PbCl2-type strontium fluoride (010) surface, 3.8 Å film by PBEsol => mean distance to the nearest neighbour 2.365 Å, distance between the film's outermost nuclei 2.360 Å, shortest distance between two atoms 2.363 Å
PtZnAl4 (I422), (100) surface, 12.3 Å film by LDA => mean distance to the nearest neighbour 2.529 Å, distance between the film's outermost nuclei 10.73 Å, shortest distance between two atoms 2.467 Å
CdMnSe2 (R3m), (11-20) surface, 6.4 Å film by PBE => mean distance to the nearest neighbour 2.531 Å, distance between the film's outermost nuclei 4.705 Å, shortest distance between two atoms 2.469 Å
orthorhombic CdHgTe3Zn (010) surface (Imm2), 6.9 Å film by PBE => mean distance to the nearest neighbour 2.743 Å, distance between the film's outermost nuclei 5.039 Å, shortest distance between two atoms 2.637 Å
Sb (antimony), slab model of the (0001) surface, about 15 Å thick, with Bi for the outermost Sb by PBEsol => mean distance to the nearest neighbour 2.949 Å, height between the outermost atoms 12.72 Å, distance from a replaced site to the nearest atom of the rest of the film 2.973 Å
tetragonal CuO (copper(II) oxide) (P42/mmc), (101)-oriented surface, 5.1 Å film by PBE => mean distance to the nearest neighbour 1.859 Å, distance between the film's outermost nuclei 3.596 Å, shortest distance between two atoms 1.834 Å
monoclinic Co2FePt (010) surface (C2/m), 7.7 Å film by LDA => mean distance to the nearest neighbour 2.396 Å, distance between the film's outermost nuclei 6.465 Å, shortest distance between two atoms 2.324 Å
rocksalt zinc(II) oxide (110) surface (Fm-3m), 9.2 Å film by PBE => mean distance to the nearest neighbour 2.067 Å, distance between the film's outermost nuclei 7.554 Å, shortest distance between two atoms 2.041 Å
hexagonal NbSe2 (niobium diselenide) (P63/mmc), ultrathin sheet, 4 layers by PBE+D3(BJ) => mean distance to the nearest neighbour 2.591 Å, height between the outermost atoms 21.73 Å, mean spacing of the layers 6.115 Å
orthorhombic Mo2Si6Ti (001) surface (C222), 19.5 Å film by PBE => mean distance to the nearest neighbour 2.519 Å, distance between the film's outermost nuclei 17.46 Å, shortest distance between two atoms 2.445 Å
δ′-dititanium nitride (001) surface, 4.4 Å film by PBE => mean distance to the nearest neighbour 2.097 Å, distance between the film's outermost nuclei 2.542 Å, shortest distance between two atoms 2.093 Å
tetragonal Al2CoCu (110) surface (P4/mmm), 6.0 Å film by LDA => mean distance to the nearest neighbour 2.424 Å, distance between the film's outermost nuclei 4.164 Å, shortest distance between two atoms 2.348 Å
rhombohedral CGeSi2 (11-20) surface (R3m), 6.7 Å film by PBEsol (remark: doubtful: the cells may differ in a second way, such as a distortion that only some of them made, so their differences needn't come from the stated change) => mean distance to the nearest neighbour 1.999 Å
stishovite (silicon dioxide), (110)-oriented surface, 9.0 Å film by PBE => mean distance to the nearest neighbour 1.754 Å, distance between the film's outermost nuclei 8.351 Å, shortest distance between two atoms 1.692 Å
HfTiSi2 (Pmn21), (100) surface, 7.4 Å film by PBEsol => mean distance to the nearest neighbour 2.478 Å, distance between the film's outermost nuclei 5.706 Å, shortest distance between two atoms 2.373 Å
orthorhombic ordered Cd0.8Hg0.2Te (100) surface (Imm2), 4.6 Å film by PBEsol => mean distance to the nearest neighbour 2.746 Å, distance between the film's outermost nuclei 2.889 Å, shortest distance between two atoms 2.745 Å